{"compound": "Mn2B", "space_group": "I4/mcm", "system": "Ag substituting for Mn, 1 in 16", "method": "r2SCAN", "remark": "doubtful: the cells may be in different spin or electronic states, so their differences needn't come from the stated change", "substitution energy [eV]": 0.27}
{"compound": "Ga3PAsSb", "space_group": "No. 156", "system": "Se replacing P (site 1 of 2), 1 in 8", "method": "r2SCAN", "remark": "doubtful", "substitution energy [eV]": 0.19}
{"compound": "Hf2TiSiO8", "space_group": "No. 119", "system": "In replacing Si, 1 in 4", "method": "LDA", "remark": "doubtful: it includes the strain energy of another functional's geometry", "substitution energy [eV]": 7.87}
{"compound": "K2AgSb", "space_group": "No. 63", "system": "Cd replacing Ag, 1 in 8", "method": "SevenNet-l3i5 (machine-learned potential)", "substitution energy [eV]": -0.04}
{"compound": "Rb2ZrCl2I4", "space_group": "No. 12", "system": "Hf replacing Zr, 1 in 4", "method": "PET-OMat-S (machine-learned potential)", "substitution energy [eV]": -0.01}
{"compound": "YNi2GeP", "space_group": "No. 107", "system": "As replacing Ge, 1 in 5", "method": "HSE06", "substitution energy [eV]": -0.36}
{"compound": "Sc4AuGa3", "space_group": "No. 123", "system": "Pt replacing Au, 1 in 4", "method": "PET-MAD-S 1.6 (machine-learned potential)", "substitution energy [eV]": -0.86}
{"compound": "Cu7Ge", "space_group": "No. 225", "system": "Sn replacing Ge, 1 in 4", "method": "r2SCAN", "substitution energy [eV]": 0.33}
{"compound": "MoTe2", "system": "Nb replacing Mo in a sheet, 1 in 12", "method": "r2SCAN+D3(BJ)-ATM", "remark": "doubtful", "substitution energy [eV]": -0.55}
{"compound": "InAl3P2As2", "space_group": "No. 156", "system": "Se replacing P (next to 1 Al and 3 In), 1 in 18", "method": "r2SCAN+rVV10", "substitution energy [eV]": 0.63}
{"compound": "Si8CGe7", "space_group": "No. 6", "system": "Al replacing Si (site 3 of 8), 1 in 16", "method": "PBEsol", "substitution energy [eV]": 0.76}
{"compound": "TiCu3", "space_group": "No. 194", "system": "Mn replacing Cu, 1 in 18", "method": "HSE06", "remark": "doubtful: this method may have relaxed the cell to another structure than the given one", "substitution energy [eV]": 0.75}
{"compound": "MgBe2Zn2S5", "space_group": "No. 160", "system": "Al replacing Zn (site 2 of 2), 1 in 6", "method": "PBEsol", "substitution energy [eV]": 1.17}
{"compound": "ordered InTe0.25S0.75", "space_group": "No. 6", "system": "Sb replacing Te, 1 in 4", "method": "PET-OMAD-S (machine-learned potential)", "substitution energy [eV]": 0.97}
{"compound": "PbMn2O6", "space_group": "No. 162", "system": "vanadium replacing Mn, 1 in 6", "method": "r2SCAN", "remark": "not the ground state", "substitution energy [eV]": -2.16}
{"compound": "Mo2SSe2Te", "space_group": "Cm", "system": "Bi substituting for Te (site 2 of 2), 1 in 4", "method": "HSE06+D3(BJ)", "substitution energy [eV]": 1.58}
{"compound": "Ni6Cu4Sn3Bi", "space_group": "No. 8", "system": "Ga replacing Sn (8-fold site), 1 in 9", "method": "PET-OMAD-S (machine-learned potential)", "substitution energy [eV]": -0.45}
{"compound": "In3GaAl2Sb6", "space_group": "No. 25", "system": "Ge replacing Sb (site 3 of 4), 1 in 24", "method": "HSE06", "remark": "doubtful", "substitution energy [eV]": 1.15}
{"compound": "VIr3", "space_group": "No. 221", "system": "Co replacing Ir, 1 in 24", "method": "PBEsol", "substitution energy [eV]": 0.44}
{"compound": "TiCoNiCu", "space_group": "No. 216", "system": "Rh replacing Ni, 1 in 8", "method": "PBEsol", "substitution energy [eV]": -0.44}
{"compound": "InAl3B2P6", "space_group": "No. 156", "system": "Pb replacing Al (site 1 of 3), 1 in 9", "method": "SCAN", "remark": "doubtful: it includes the strain energy of another functional's geometry", "substitution energy [eV]": 3.08}
{"compound": "SnTe3", "space_group": "No. 123", "system": "As replacing Sn, 1 in 8", "method": "HSE06", "remark": "doubtful: it includes the strain energy of another functional's geometry", "substitution energy [eV]": 1.24}
{"compound": "La3GaO", "space_group": "No. 221", "system": "B replacing O, 1 in 8", "method": "MACE-MPA-0 (machine-learned potential)", "substitution energy [eV]": 6.98}
{"compound": "GaS", "space_group": "No. 166", "system": "Fe replacing S, 1 in 26", "method": "r2SCAN", "remark": "doubtful: it includes the strain energy of another functional's geometry", "substitution energy [eV]": 4.59}
{"compound": "KGaH", "space_group": "No. 12", "system": "Ba replacing K, 1 in 24", "method": "r2SCAN+D4", "remark": "doubtful", "substitution energy [eV]": -0.51}
{"compound": "Cu2HgSiS4", "space_group": "No. 31", "system": "Se replacing Hg, 1 in 4", "method": "PBEsol", "substitution energy [eV]": 1.88}
{"compound": "CoSn2", "space_group": "No. 140", "system": "Cr replacing Co, 1 in 8", "method": "MACE-MPA-0 (machine-learned potential)", "substitution energy [eV]": 0.76}
{"compound": "α-Sn", "space_group": "No. 227", "system": "substitutional Br dopant, 1 in 32", "method": "TM", "remark": "doubtful: it includes the strain energy of another functional's geometry", "substitution energy [eV]": 0.38}
{"compound": "IrPTe", "space_group": "Pbca", "system": "Sn substituting for P, 1 in 8", "method": "r2SCAN+rVV10", "substitution energy [eV]": 1.68}
{"compound": "K2Te3", "space_group": "Pnma", "system": "S substituting for Te (6-fold site), 1 in 24", "method": "PET-OMat-S (machine-learned potential)", "substitution energy [eV]": 0.27}
{"compound": "Y6As2SbBi3", "space_group": "No. 2", "system": "La replacing Y (next to 3 As and 3 Bi), 1 in 18", "method": "HSE06", "substitution energy [eV]": -0.12}
{"compound": "YSc4AlN6", "space_group": "Pmmm", "system": "Pb substituting for Sc (site 1 of 2), 1 in 8", "method": "LDA", "remark": "doubtful: it includes the strain energy of another functional's geometry", "substitution energy [eV]": 6.98}